Computed values

CaGe2PtSi (I4mm), under biaxial strain of +1.2% in the (110) plane by PBEsol (remark: without LO-TO splitting) -> top zone-centre optical mode 375 cm-1
AsNiSc (F-43m) by PBEsol -> ΔE_f -1.03 eV/atom